* cubic Sr<sub>2</sub>AlFeO<sub>6</sub> (space group #225): LDA (remark: not the ground state) atomic volume 10.3 A^3/atom
* orthorhombic Ca<sub>3</sub>CdO<sub>4</sub> (space group #47): WC (remark: doubtful: it includes the strain energy of another functional's geometry) formation energy -2.57 eV/atom